Calculations on Hf-site Mg neighboring Hf-site Zr in orthorhombic HfO$_2$ (space group Pca2$_1$, No. 29) with DFT-HSE06 (remark: the host may rearrange around Mg_Hf(0)) yield a pair binding energy for (Mg$_\text{Hf}$–Zr$_\text{Hf}$)$^{0}$ from Mg$_\text{Hf}^{0}$ + Zr$_\text{Hf}^{0}$ (positive if bound) of 0.53 eV.
Calculations on Si-site B neighboring the H interstitial in low quartz (SiO$_2$) with DFT-r2SCAN yield a pair binding energy for (B$_\text{Si}$–H$_\text{i}$)$^{+1}$ from B$_\text{Si}^{0}$ + H$_\text{i}^{+1}$ (positive if bound) of 0.79 eV and a pair binding energy for (B$_\text{Si}$–H$_\text{i}$)$^{0}$ from B$_\text{Si}^{-1}$ + H$_\text{i}^{+1}$ (positive if bound) of 2.31 eV.
Calculations on a substitutional Al dopant neighboring a substitutional S dopant in Si with DFT-HSE06 yield a pair binding energy for Fermi level at the valence band maximum (positive if bound) of 1.62 eV, a pair binding energy for Fermi level in the middle of the gap (positive if bound) of 1.58 eV, a pair binding energy for Fermi level at the conduction band minimum (positive if bound) of 1.01 eV and a pair binding energy for neutral pair from neutral constituents (positive if bound) of 2.15 eV.
With PBE0, we obtain for Zr-site La neighboring Zr-site Si in m-ZrO$_2$ a pair binding energy for (La$_\text{Zr}$–Si$_\text{Zr}$)$^{0}$ from La$_\text{Zr}^{-1}$ + Si$_\text{Zr}^{+1}$ (positive if bound) of 1.08 eV and a pair binding energy for (La$_\text{Zr}$–Si$_\text{Zr}$)$^{-1}$ from La$_\text{Zr}^{-1}$ + Si$_\text{Zr}^{0}$ (positive if bound) of 0.70 eV.
With DFT-r2SCAN, we obtain for O-site F neighboring O-site F in sapphire (Al$_2$O$_3$) a pair binding energy for (F$_\text{O}$–F$_\text{O}$)$^{+2}$ from F$_\text{O}^{+1}$ + F$_\text{O}^{+1}$ (positive if bound) of -0.41 eV, a pair binding energy for (F$_\text{O}$–F$_\text{O}$)$^{0}$ from F$_\text{O}^{-1}$ + F$_\text{O}^{+1}$ (positive if bound) of 1.39 eV and a pair binding energy for (F$_\text{O}$–F$_\text{O}$)$^{-2}$ from F$_\text{O}^{-1}$ + F$_\text{O}^{-1}$ (positive if bound) of 1.04 eV.
With DFT-HSE06, we obtain for Si-site vanadium neighboring a C vacancy defect in 4H-SiC a pair binding energy for Fermi level at the valence band maximum (positive if bound) of -0.42 eV, a pair binding energy for Fermi level in the middle of the gap (positive if bound) of 2.01 eV, a pair binding energy for Fermi level at the conduction band minimum (positive if bound) of 2.34 eV and a pair binding energy for neutral pair from neutral constituents (positive if bound) of 2.28 eV.
With DFT-r2SCAN, we obtain for O-site N neighboring O-site N in monoclinic ZnGaInO$_4$ (space group P2/m, No. 10) (ordered arrangement of the alloy atoms) (remark: N_O–N_O(+3) may not be converged; the host may rearrange around N_O(+3); N_O(+3) may not be converged) a pair binding energy for (N$_\text{O}$–N$_\text{O}$)$^{+3}$ from N$_\text{O}^{0}$ + N$_\text{O}^{+3}$ (positive if bound) of 3.17 eV.
With PBE0, we obtain for Si-site B neighboring the O interstitial in β-Si$_3$N$_4$ (remark: B_Si–O_i(+1) can rearrange into a lower defect; B_Si–O_i can rearrange into a lower defect) a pair binding energy for (B$_\text{Si}$–O$_\text{i}$)$^{+1}$ from B$_\text{Si}^{0}$ + O$_\text{i}^{+1}$ (positive if bound) of 1.42 eV.
With DFT-r2SCAN, we obtain for Hf-site Ga neighboring Hf-site Sc in monoclinic ordered Hf$_{0.5}$Zr$_{0.5}$O$_2$ (space group Pc, No. 7) (ordered arrangement of the alloy atoms) a pair binding energy for (Ga$_\text{Hf}$–Sc$_\text{Hf}$)$^{-2}$ from Ga$_\text{Hf}^{-1}$ + Sc$_\text{Hf}^{-1}$ (positive if bound) of -0.12 eV.
With DFT-r2SCAN, we obtain for Ga-site Ca neighboring Ga-site Mg in beta-Ga$_2$O$_3$ (space group C2/m, No. 12) (remark: the host may rearrange around Ca_Ga–Mg_Ga(+1)) a pair binding energy for (Ca$_\text{Ga}$–Mg$_\text{Ga}$)$^{+1}$ from Ca$_\text{Ga}^{+1}$ + Mg$_\text{Ga}^{0}$ (positive if bound) of 0.48 eV.